Calculated properties

Crystal  Case  Method  Remark  Result
CaZrO3 (perovskite)  biaxially strained (111) film, ε = +2%, space group P21/c  r2SCAN+rVV10  not checked against measurements  deformation energy vs. the unstressed lattice 34.0 meV per formula unit; average in-plane stress σ_avg (> 0 for tension) 4.2 GPa
rutile TiO2  (100) film at -0.5% biaxial strain, space group Pnnm  DFT-PBEsol  not checked against measurements; its symmetry isn't settled  deformation energy vs. the unstressed lattice 1.6 meV per formula unit; average in-plane stress σ_avg (> 0 for tension) -1.5 GPa
Ruddlesden-Popper-type Sr5Ti4O13  (001) film at -0.5% biaxial strain, space group Ccce  DFT-PBEsol  not checked against measurements  deformation energy vs. the unstressed lattice 12.6 meV per formula unit; average in-plane stress σ_avg (> 0 for tension) -1.5 GPa
rutile TiO2  (101) film, in-plane strain 50% of that for full clamping to SnO2, space group P1  r2SCAN+rVV10  not checked against measurements; its symmetry isn't settled  deformation energy vs. the unstressed lattice 33.2 meV per formula unit; average in-plane stress σ_avg (> 0 for tension) 7.1 GPa; in-plane film strain due to the basal lattice mismatch (positive if tensile) 1.78 %; in-plane strain imposed via lattice parameter c (positive = tensile) 4.24 %
rutile TiO2 with 1 Mg for Ti and 1 O vacancy in 8 formula units  lowest arrangement found, (001) film at 0% biaxial strain, space group Cm  DFT-PBEsol  not checked against measurements  deformation energy vs. the unstressed lattice 0.0 meV per formula unit; average in-plane stress σ_avg (> 0 for tension) 0.0 GPa
rutile cell of 8 TiO2 formula units in which tin replaces 1 of the titanium atoms  Cm phase under +2% (110) epitaxial strain  DFT-PBEsol  not checked against measurements  deformation energy vs. the unstressed lattice 28.2 meV per formula unit; average in-plane stress σ_avg (> 0 for tension) 6.4 GPa
perovskite SrTiO3 with 1 La for Sr and 1 Al for Ti in 4 formula units  lowest arrangement found, (110) film at +2% biaxial strain, space group P1  DFT (LDA)  not checked against measurements; for one orientation of the dopants  deformation energy vs. the unstressed lattice 46.2 meV per formula unit; average in-plane stress σ_avg (> 0 for tension) 6.8 GPa
rutile cell of 16 TiO2 formula units with 2 Ti replaced with Al and 1 O atom removed  lowest arrangement found, (110) film strained 50% of the way to the lattice of SnO2, space group Cm  r2SCAN+rVV10  not checked against measurements; the rutile cell can't hold a distortion that may lower it; for one orientation of the dopants  deformation energy vs. the unstressed lattice 93.2 meV per formula unit; average in-plane stress σ_avg (> 0 for tension) 12.6 GPa; in-plane film strain due to the basal lattice mismatch (positive if tensile) 1.96 %; in-plane strain imposed via lattice parameter c (positive = tensile) 4.43 %